Simulation summary

- SnGe2C2 in Imm2, #44: AM05+SOC density of states N(E) averaged over approximately EF ± 0.2 eV 0.194 states/eV per atom